Calculated properties

With r2SCAN+rVV10//rev-vdW-DF2, we obtain for the conversion of adsorbed MoO2Br2 and adsorbed boron into adsorbed MoO2Br and adsorbed BBr on Mo(321) (remark: this method puts whole depositions too far uphill) a reaction energy at infinite separation of the adsorbed species of 0.55 eV. Calculations on a S-for-O substitution (SO) in α-Al2O3 (net spin 1 μB at charge +3 and 0 μB at charge +2, in a metastable form at charge +3) with DFT-r2SCAN (remark: one charge is never the lowest (negative U); one charge would lose its carrier to a band; from an extrapolated curve; such values missed their lab check) yield a relaxation energy in charge state +3, from the equilibrium geometry of charge state +2 of 0.97 eV and a Huang–Rhys factor in charge state +3, starting from the geometry of charge state +2 of 20. Calculations on N migration by the interstitial mechanism in rock-salt TiC (Fm-3m) (path: the lowest for long-range travel) with DFT-PBEsol (remark: a rival form or path lies close; not checked against measurements) yield a lowest principal component of the activation elastic dipole tensor, transition state minus the orientation average of the ground state (positive if the crystal expands) of -4.9 eV, a ΔP2 (ΔP1 ≤ ΔP2 ≤ ΔP3), principal values of the saddle-point elastic dipole minus the orientation-averaged ground-state dipole, positive = expansive of 3.9 eV and a largest principal value of the saddle-point elastic dipole tensor relative to the orientationally averaged ground-state dipole tensor (positive for lattice expansion) of 9.5 eV. Calculations on the gas-phase dissociative ionization e⁻ + BH3(PMe3) → BH3⁺ + PMe3 + 2 e⁻ with CCSD(T)//ωB97X-D3(BJ) (remark: not checked against measurements) yield a thermochemical onset at 0 K of 13.59 eV.